Simulation summary

Al(IO₃)₃ in P6₃, #173 (temp. 300 K) was studied in r2SCAN meta-GGA, where its a-axis κph within one 100 nm crystallite equals 1.7 W/(m K), its phonon thermal conductivity in the b direction inside one 100 nm grain equals 1.7 W/(m K) and its intragranular κ_lat along the c axis (grain size 100 nm) equals 1.6 W/(m K).

LiSr₂CoN₂ in P4₂/mnm, #136 (temp. 600 K) was studied in r2SCAN meta-GGA, where its a-axis κph within one 100 nm crystallite equals 3.8 W/(m K), its phonon thermal conductivity in the b direction inside one 100 nm grain equals 3.8 W/(m K) and its intragranular κ_lat along the c axis (grain size 100 nm) equals 2.4 W/(m K).

La₄FeGa₃O₁₂ in P1̄, #2 (temp. 600 K) was studied in r²SCAN+U, where its a-axis κph within one 100 nm crystallite equals 2.3 W/(m K), its phonon thermal conductivity in the b direction inside one 100 nm grain equals 2.2 W/(m K) and its intragranular κ_lat along the c axis (grain size 100 nm) equals 2.0 W/(m K).

ζ-V₂O₅ in C2/m, #12 (temp. 600 K) was studied in r2SCAN meta-GGA, where its a-axis κph within one 100 nm crystallite equals 1.4 W/(m K), its phonon thermal conductivity in the b direction inside one 100 nm grain equals 3.9 W/(m K) and its intragranular κ_lat along the c axis (grain size 100 nm) equals 1.7 W/(m K).

Ca2TiSn2O8 in C2/m (at 600 K) was studied in r2SCAN meta-GGA, where its a-axis κph within one 100 nm crystallite equals 2.1 W/(m K), its phonon thermal conductivity in the b direction inside one 100 nm grain equals 3.4 W/(m K) and its intragranular κ_lat along the c axis (grain size 100 nm) equals 3.0 W/(m K).

V₂O₃F in Imma, #74 (temp. 600 K) was studied in r²SCAN+U, where its a-axis κph within one 100 nm crystallite equals 8.7 W/(m K), its phonon thermal conductivity in the b direction inside one 100 nm grain equals 6.0 W/(m K) and its intragranular κ_lat along the c axis (grain size 100 nm) equals 3.3 W/(m K).

FrLaF4 in Pnma (at 300 K) was studied in r2SCAN meta-GGA, where its a-axis κph within one 100 nm crystallite equals 1.1 W/(m K), its phonon thermal conductivity in the b direction inside one 100 nm grain equals 2.1 W/(m K) and its intragranular κ_lat along the c axis (grain size 100 nm) equals 0.73 W/(m K).

Within r²SCAN+rVV10, PrOBr in P4/nmm (at 600 K) is found to have an a-axis κph within one 100 nm crystallite of 3.2 W/(m K), a phonon thermal conductivity in the b direction inside one 100 nm grain of 3.2 W/(m K) and an intragranular κ_lat along the c axis (grain size 100 nm) of 0.91 W/(m K).

Within r2SCAN meta-GGA, Nd₂SiO₄Se in Pbcm, #57 (temp. 300 K) is found to have an a-axis κph within one 100 nm crystallite of 1.8 W/(m K), a phonon thermal conductivity in the b direction inside one 100 nm grain of 2.5 W/(m K) and an intragranular κ_lat along the c axis (grain size 100 nm) of 1.7 W/(m K).

Within r²SCAN+rVV10, AuIn₅Te₈ in C2, #5 (temp. 600 K) is found to have an a-axis κph within one 100 nm crystallite of 0.38 W/(m K), a phonon thermal conductivity in the b direction inside one 100 nm grain of 0.33 W/(m K) and an intragranular κ_lat along the c axis (grain size 100 nm) of 0.38 W/(m K).

Y₄GeTe₄ in C2/m, #12 (temp. 600 K) was studied in r²SCAN+rVV10, where its a-axis κph within one 100 nm crystallite equals 1.2 W/(m K), its phonon thermal conductivity in the b direction inside one 100 nm grain equals 2.3 W/(m K) and its intragranular κ_lat along the c axis (grain size 100 nm) equals 1.3 W/(m K).

BaMn₂O(PO₄)₂ in C2, #5 (temp. 300 K) was studied in r²SCAN+U, where its a-axis κph within one 100 nm crystallite equals 3.5 W/(m K), its phonon thermal conductivity in the b direction inside one 100 nm grain equals 2.1 W/(m K) and its intragranular κ_lat along the c axis (grain size 100 nm) equals 1.0 W/(m K).